Computed values

| Formula | Space group | Method | Remark | Energy of mixing from Ta4GaTe4S4 and Ta4GaSe4S4 in the F-43m structure [meV/atom] |
|---|---|---|---|---|
| Ta₄GaTe₂Se₂S₄ | Imm2, #44 | r²SCAN+SOC | doubtful: the cell and its end members may not have kept one structure | 8.477 |
| Ta₄GaTeSe₃S₄ | R3m, #160 | PET-MAD-S 1.6 (machine-learned potential) | doubtful: the cell and its end members may not have kept one structure | 6.159 |